formula & case & theory & remark & C_Q (e²qQ/h) of ¹⁷O [MHz] \\
\hline
amorphous InGaZnO4 quenched at 270 K/ps & O atom (bonded to 2 In and 1 Ga at 1.86 to 2.26 Å), defect-free, quenched sample 5 & HSE06 on r²SCAN geometries & such values missed their lab check; a learned potential made the glass & 5.38 \\